Formula & Symmetry & Case & Method & DOS within ~0.2 eV of E_F [states/eV per atom] \\
\hline
C4 Mo1 Zr3 & C2/m & (010)-oriented surface, 4.9 Å slab & PBEsol & 0.438 \\